Computed values

When the (11-20) facet of HgAlSCl (P3m1) (3.6 Å thick) is calculated with r2SCAN+D3(BJ)-ATM, the surface energy is 0.25 J/m2.

When the (11-20) facet of SrGeTeO<sub>6</sub> (P312) (5.1 Å thick) is calculated with HSE06, the surface energy is 0.99 J/m2.

We ran PET-MAD-S 1.6 (machine-learned potential) on the (10-11) facet of RaCa<sub>2</sub>Sb<sub>2</sub> (P-3m1) (11.9 Å thick) and found that its surface energy is 0.43 J/m2.

We ran HSE12s on the (100) facet of Cr<sub>4</sub>Ru (I4/m) (12.8 Å thick) (remark: doubtful: it includes the strain energy of another functional's geometry) and found that its surface energy is 3.35 J/m2.

We ran r2SCAN on the (100) surface of Mn4RhCo3 (I4/mmm) (6.1 Å film) and found that its surface energy is 2.22 J/m2.

When the (10-10) facet of La<sub>3</sub>RhPt<sub>2</sub>In<sub>3</sub> (P-62m) (13.3 Å thick) is calculated with MACE-MPA-0 (machine-learned potential), the surface energy is 0.91 J/m2.

We ran SevenNet-l3i5 (machine-learned potential) on the (100) facet of KHS (Cmcm) (7.0 Å thick) and found that its surface energy is 0.16 J/m2.

We ran PBEsol on the (110) surface of Ti2Pd2AlSb (I-42d) (4.3 Å film) and found that its surface energy is 1.70 J/m2.

When the (101) facet of La<sub>4</sub>YSn<sub>3</sub> (I4/mcm) (8.3 Å thick) is calculated with PBEsol, the surface energy is 0.97 J/m2.

We ran PBEsol on the (11-20) facet of RuCo<sub>2</sub>Ag (P3m1) (5.3 Å thick) and found that its surface energy is 2.25 J/m2.

We ran PET-OMat-S (machine-learned potential) on the (110) facet of Pt<sub>2</sub>AuZn<sub>3</sub> (P4/mmm) (6.0 Å thick) and found that its surface energy is 1.20 J/m2.

When the (100) facet of Au<sub>2</sub>Cu<sub>2</sub>SnSb (I4mm) (6.2 Å thick) is calculated with PBEsol, the surface energy is 0.90 J/m2.

When the (100) facet of Ag<sub>2</sub>CuSbSe<sub>4</sub> (I-42m) (5.7 Å thick) is calculated with MACE-MPA-0 (machine-learned potential), the surface energy is 0.37 J/m2.

We ran PBEsol on the (010) facet of CuFe<sub>2</sub>S<sub>3</sub> (Pnma) (14.4 Å thick) (remark: doubtful: this method may have relaxed the cell to another structure than the given one) and found that its surface energy is 0.92 J/m2.

We ran PBEsol on the (001) facet of Nb<sub>2</sub>Sn<sub>3</sub> (Cmce) (14.2 Å thick) and found that its surface energy is 1.56 J/m2.

We ran MACE-MPA-0 (machine-learned potential) on the (101) facet of Ta<sub>4</sub>CoAl (P4/mcc) (7.8 Å thick) and found that its surface energy is 2.34 J/m2.

We ran PET-OMAD-S (machine-learned potential) on the (110) surface of Hf4NbC2N3 (I4mm) (4.5 Å film) and found that its surface energy is 1.62 J/m2.

We ran r2SCAN on the (100) facet of LaSc<sub>2</sub>Al<sub>2</sub> (P4/mbm) (8.5 Å thick) and found that its surface energy is 1.42 J/m2.

We ran BLYP on the (110) facet of ordered Mg<sub>0.5</sub>Zn<sub>0.5</sub>Sc (Fm-3m) (9.7 Å thick) (remark: doubtful: it includes the strain energy of another functional's geometry) and found that its surface energy is 0.88 J/m2.

When the (110) facet of LaAuSn (F-43m) (9.7 Å thick) is calculated with PBEsol, the surface energy is 1.16 J/m2.

When the (100) facet of Sc<sub>3</sub>SiN (P4/mbm) (6.0 Å thick) is calculated with HSE06 (remark: doubtful: it includes the strain energy of another functional's geometry), the surface energy is 1.38 J/m2.

When the (110) surface of Hf2MoPd (P4/mmm) (7.0 Å film) is calculated with PBEsol, the surface energy is 2.28 J/m2.

We ran SevenNet-l3i5 (machine-learned potential) on the (100) surface of ZnO (I4/m) (8.2 Å film) and found that its surface energy is 0.53 J/m2.

We ran r2SCAN on the (11-20) surface of VMo2C2 (R-3m) (8.9 Å film) and found that its surface energy is 3.01 J/m2.

We ran MACE-MPA-0 (machine-learned potential) on the (11-20) facet of Ca<sub>2</sub>NCl (P6<sub>3</sub>/mmc) (5.4 Å thick) and found that its surface energy is 0.89 J/m2.

We ran HSE06 on the (110) surface of CsYHgSe3 (Cmcm) (4.1 Å film) and found that its surface energy is 0.40 J/m2.

We ran HSE06 on the (100) facet of Nb<sub>8</sub>Ir (I4/mmm) (19.4 Å thick) (remark: doubtful: it includes the strain energy of another functional's geometry) and found that its surface energy is 2.97 J/m2.

We ran HSEsol on the (001) facet of YZn<sub>2</sub>Ge<sub>2</sub> (Cmcm) (7.9 Å thick) (remark: doubtful: it includes the strain energy of another functional's geometry) and found that its surface energy is 1.19 J/m2.

We ran MACE-MPA-0 (machine-learned potential) on the (110) facet of InGeI<sub>3</sub> (Cmcm) (16.5 Å thick) and found that its surface energy is 0.07 J/m2.

When the (010) facet of InAl<sub>2</sub>P<sub>3</sub> (Cc) (5.9 Å thick) is calculated with WC (remark: doubtful: it includes the strain energy of another functional's geometry), the surface energy is 0.93 J/m2.

When the (11-20) facet of Sc<sub>2</sub>ZrN<sub>3</sub> (P-3m1) (9.5 Å thick) is calculated with HSE06 (remark: doubtful: it includes the strain energy of another functional's geometry), the surface energy is 3.05 J/m2.

We ran PBEsol on the (101) facet of LaCoSb<sub>2</sub> (P4/nmm) (8.0 Å thick) and found that its surface energy is 0.83 J/m2.